Simulation summary

LiCuCl₂ (R3̄m), P = 9 GPa; HSE06+SOC; calculated energy gap: 4.60 eV
ordered Zr₀.₂₅Ti₀.₇₅Si (Pm), +2.4% (100) biaxial strain, out-of-plane dimension fixed; DFT-PBE; calculated energy gap: 0.00 eV
GeC₅ (P3m1); rSCAN (remark: doubtful: it includes the strain energy of another functional's geometry); formation enthalpy: 0.78 eV atom⁻¹
chalcopyrite beryllium silicon nitride, +2.4% strain along [001], no Poisson relaxation; DFT-PBEsol; elastic strain energy: 5.724 meV atom⁻¹; uniaxial stress (+ tensile, − compressive): 9.542 GPa
ordered Hf₀.₅Zr₀.₅NbN₂ (Pmm2), biaxial ε∥ = +1%, (001) plane; PET-OMat-S (machine-learned potential); average volume per atom: 11.6 A^3/atom
TaWN₂ (Pmm2), biaxial ε∥ = +0.5%, (010) plane; DFT-PBEsol; distance from W to its farthest first-shell neighbor: 2.207 Å; lattice strain perpendicular to the (010) planes: -0.288 %
PbAl₂ZrO₆ (R32); B3LYP; calculated min. direct gap: 4.488 eV
ordered Si₀.₅Ge₀.₅ (P6̄m2), biaxial ε∥ = -0.5%, (101̄0) plane; DFT-r2SCAN; elastic strain energy: 0.754 meV atom⁻¹; average in-plane stress (tensile positive): -1.044 GPa
TiSnSi2O8 (P-4m2); SevenNet-0 (machine-learned potential); formation enthalpy: -2.50 eV atom⁻¹
cubic Li3Bi (Fm-3m), +2.4% biaxial strain in the (001) plane; PBE+D3(BJ); elastic strain energy: 2.426 meV atom⁻¹; average in-plane stress (tensile positive): 1.049 GPa
Y₃TlZnP₄ (P4̄3m); PET-OMAD-S (machine-learned potential); lowest zone-center optical phonon frequency (negative if imaginary): 54.65 cm^-1
rutile nickelous fluoride (P4₂/mnm), biaxial ε∥ = -0.8%, (001) plane; DFT-HSE06; magnetic moment per atom: 0.00 μB/atom
BrF3 (Cmc21); GW (G₀W₀@PBEsol); calculated min. direct gap: 5.744 eV
BaNCTeCl (P2₁/m), biaxial ε∥ = -2.4%, (100) plane; DFT-PBE; elastic strain energy: 3.297 meV atom⁻¹; average in-plane stress (tensile positive): -0.730 GPa
ordered Ba₀.₅Sr₀.₅O (R3̄m), biaxial ε∥ = -1.5%, (0001) plane; DFT-PBE; average volume per atom: 19.4 A^3/atom
w-aluminium nitride, shear strain of +2.4% between the [0001] and [11̄00] directions; PW91; calculated min. direct gap: 4.048 eV [expt.: unstrained AlN (wurtzite, P63mc): band gap = 6.02 eV (298 K)]